Cu2 I2 Na1 Sr2 in P-6m2 was studied in phonons alone in PBEsol, at 300 K, where its mean free path of electrons at 300 K equals 10.2 nm.
Within phonons alone in PBEsol, at 300 K, Ga1 Zn1 Zr1 in Cmmm is found to have a mean free path of electrons at 300 K of 7.3 nm.